Simulation summary

We ran transition-state theory on optB88-vdW//r2SCAN+rVV10 on the reaction Hf(NMe2)4 → C8H23HfN4* + H* (by C-H scission; Hf(NMe2)4 = tetrakis(dimethylamido)hafnium) at a full inhibitor layer of methanethiol (bound by MeSH → CH3S* + ½ H2; 8.1 per nm²) on clean W(110) (1.48 nm² supercell, gas pressure 10 Pa) (remark: not checked against measurements; a product has no bond to the surface, and might desorb; with estimated vibrations) and found that its log10 of the reverse rate constant in s⁻¹ (250 °C) is -3.9.
When the reaction Hf(MeCp)2Me(OMe) → Hf(MeCp)2(OMe)* + Me* (Hf(MeCp)2Me(OMe) = methoxo(methyl)bis(methylcyclopentadienyl)hafnium) on clean Mo(110) (1.12 nm² supercell, gas pressure 10 Pa) is calculated with transition-state theory on rev-vdW-DF2//r2SCAN+rVV10 (remark: this method missed its lab check on sticking probabilities; with estimated vibrations), the log10 of the reverse rate constant in s⁻¹ (250 °C) is -4.0 and the log10 of the reaction probability per collision (250 °C) is 0.0.